Calculated properties

SevenNet-l3i5 (machine-learned potential) run on Al2Si2SO5 (space group Cm) finished: formation energy from the elements = -2.27 eV/atom
SevenNet-l3i5 (machine-learned potential) run on NbF4 (space group I4/mmm), two-dimensional (2D) nanosheet, 1 layer (remark: doubtful: it includes the strain energy of another functional's geometry) finished: formation energy from the elements = -2.82 eV/atom
r²SCAN run on V3S4 (space group P63/m) finished: formation energy from the elements = -1.17 eV/atom
PBEsol run on Zr2Ti4MoN7 (space group C2/m) finished: formation energy from the elements = -1.67 eV/atom
PBEsol run on HfTa4Ir5 (space group P4/mmm) finished: formation energy from the elements = -0.62 eV/atom
SevenNet-0 (machine-learned potential) run on BaRh2GaAs (space group I4mm) finished: formation energy from the elements = -0.77 eV/atom
PBEsol run on CoNiZnGe (space group F-43m) finished: formation energy from the elements = -0.21 eV/atom
r²SCAN run on BaSrIr2Rh4In8 (space group P2/m) finished: formation energy from the elements = -0.41 eV/atom
optB86b-vdW run on LaAg2AlIn (space group P4/mmm) (remark: doubtful: it includes the strain energy of another functional's geometry) finished: formation energy from the elements = -0.33 eV/atom
WC run on Al2Si2O7 (space group C2/m) (remark: doubtful: it includes the strain energy of another functional's geometry) finished: formation energy from the elements = -2.85 eV/atom; vs measured: Al2Si2O7 (phase not stated): formation enthalpy = -767.5 kcal/mol, or -3.026 eV/atom (298 K)
MACE-MPA-0 (machine-learned potential) run on Ba2SrPb2Nb4O15 (space group P3m1) finished: formation energy from the elements = -2.67 eV/atom
HSE06 run on ZrCuSn (space group Pnma) (remark: doubtful: it includes the strain energy of another functional's geometry) finished: formation energy from the elements = -0.48 eV/atom
OFR2 run on Ti4Ag3Au5 (space group Imm2) (remark: doubtful: it includes the strain energy of another functional's geometry) finished: formation energy from the elements = -0.21 eV/atom
AM05 run on BaPdSeS (space group P21/m) finished: formation energy from the elements = -1.17 eV/atom
PET-OMat-S (machine-learned potential) run on Ti2TaRu6Al3 (space group P-3m1) finished: formation energy from the elements = -0.74 eV/atom
MACE-MPA-0 (machine-learned potential) run on Mn5Fe7Co2Ge2 (space group Pm) finished: formation energy from the elements = -0.01 eV/atom
r²SCAN+SOC run on Mg2Cd2HgTe5 (space group Imm2) (remark: doubtful: it includes the strain energy of another functional's geometry) finished: formation energy from the elements = -0.68 eV/atom
SevenNet-0 (machine-learned potential) run on Pd2AgZn6 (space group P-62m) finished: formation energy from the elements = -0.29 eV/atom
optB86b-vdW run on Sc2RhZn (space group Fm-3m) (remark: doubtful: it includes the strain energy of another functional's geometry) finished: formation energy from the elements = -0.68 eV/atom
MACE-MPA-0 (machine-learned potential) run on Zr4Mo4SiGe3 (space group Pm) finished: formation energy from the elements = -0.64 eV/atom
N12 run on TiTaMo3 (space group Fmm2) (remark: doubtful: it includes the strain energy of another functional's geometry) finished: formation energy from the elements = -0.07 eV/atom
r²SCAN run on AuCu4 (space group I4/mmm) finished: formation energy from the elements = 0.00 eV/atom
PBEsol run on Ti4TaMn (space group C2/m) finished: formation energy from the elements = -0.09 eV/atom
LDA run on Pb2Sn4S3Se3 (space group P2/m) (remark: doubtful: it includes the strain energy of another functional's geometry) finished: formation energy from the elements = -0.45 eV/atom